| Crystal | System | Functional | Remark | Result |
|---|---|---|---|---|
| HfO₂/SiO₂ gate stack on Si(110) | interstitial H (charge +1; 2.4 Å into the amorphous HfO2 from the SiO2/HfO2 interface nearest the channel's lower face; nearest its centre are H at 0.0 Å, O at 1.0 Å and O at 2.3 Å) in a stack | PBEsol on HSE06 geometries | atoms' shifts narrowly missed their lab check; one small model of the interface | defect-induced initial-state Hf 4f core-level shift for one atom 2.7 Å from the defect center 0.57 eV; defect-induced initial-state Si 2p core-level shift for one atom 2.7 Å from the defect center 0.11 eV; defect-induced initial-state O 1s core-level shift for one atom 3.2 Å from the defect center 0.15 eV; defect-induced initial-state O 1s core-level shift for one atom 3.3 Å from the defect center 0.23 eV; defect-induced initial-state Hf 4f core-level shift for one atom 3.4 Å from the defect center 0.09 eV; defect-induced initial-state Si 2p core-level shift for one atom 3.5 Å from the defect center 0.21 eV |
| orthorhombic Hf0.5Zr0.5O2 between W(001) electrodes | F on O's site (2.1 Å into the orthorhombic Hf0.5Zr0.5O2 from the electrode's outer plane that the polarization points towards; nearest its centre are F at 0.0 Å, Hf at 2.2 Å and W at 2.2 Å) in a stack | PBEsol on r²SCAN geometries | atoms' shifts narrowly missed their lab check; one small model of the interface | defect-induced Hf 4f core-level binding energy shift (initial-state approximation, single atom at 2.2 Å from the defect centre, lower-valued of 2 groups there) 0.09 eV; defect-induced initial-state Hf 4f binding-energy shift for one atom 2.2 Å from the defect center (higher-valued of 2 site types at that distance) 0.30 eV; defect-induced initial-state W 4f core-level shift for one atom 2.2 Å from the defect center -0.09 eV; defect-induced initial-state O 1s core-level shift for one atom 2.5 Å from the defect center 0.04 eV; defect-induced initial-state O 1s core-level shift for one atom 2.7 Å from the defect center 0.06 eV; defect-induced initial-state O 1s core-level shift for one atom 2.8 Å from the defect center 0.05 eV |
| layer of (001)-oriented m-HfO₂ with an amorphous SiO₂ underlayer | O vacancy (charge -2; 3.5 Å into the monoclinic HfO2 from the interface; nearest its centre are Hf at 1.8 Å, Hf at 1.9 Å and Hf at 2.0 Å) in a stack | PBEsol on HSE06 geometries | atoms' shifts narrowly missed their lab check; one small model of the interface | defect-induced initial-state Hf 4f core-level shift for one atom 3.6 Å from the defect center -0.62 eV; defect-induced initial-state O 1s core-level shift for one atom 3.6 Å from the defect center -0.42 eV; defect-induced initial-state Hf 4f core-level shift for one atom 3.7 Å from the defect center -0.43 eV |
| a-HfO₂ on monolayer WSe₂ | Se vacancy with added 2 F (charge -1; spin moment 1 μB; 1.3 Å into the monolayer WSe2 from the interface; nearest its centre are F at 1.0 Å, F at 1.4 Å and W at 2.8 Å) in a stack | PBEsol on HSE06+D3(BJ) geometries | atoms' shifts narrowly missed their lab check; one small model of the interface | defect-induced initial-state Hf 4f core-level shift for one atom 5.3 Å from the defect center -0.27 eV |